Calculated properties

[HISS] Pb2CuAuO4 [P4/mmm]: theoretical bandgap energy = 0.00 eV
[vdW-DF-cx] Mg2Cd5Se7 [R3m] (remark: doubtful: it includes the strain energy of another functional's geometry): enthalpy of formation = -0.76 eV per atom
[SOGGA] Al2TeSe4 [I4/m], ε_[110] = -3%, uniaxial (remark: doubtful: the k-points may have missed a band edge, or a crossing of bands): theoretical direct gap Eg,dir = 1.780 eV
[GGA-PBEsol] AgCNS [C2/c], pressure: 12 GPa: wavenumber of the lowest-lying optical phonon at the Brillouin zone centre (negative if imaginary) = 18.53 1/cm, average high-frequency dielectric constant = 7.090, polarization-averaged long-wavelength refractive index = 2.663
[DFT-LDA] NbW2MoB4 [Amm2]: theoretical bandgap energy = 0.00 eV
[LDA+SOC] FeCo2PdN [P4/mmm], strained +1.12% in shear between [110] and [001]: theoretical bandgap energy = 0.00 eV
[HSE] HfV3Ga2N2 [P3m1]: density of states within about 0.2 eV of the Fermi energy = 0.436 states/eV per atom
[LAK] Ti3Pt3SnSi2 [Imm2] (remark: doubtful: it includes the strain energy of another functional's geometry): enthalpy of formation = -0.94 eV per atom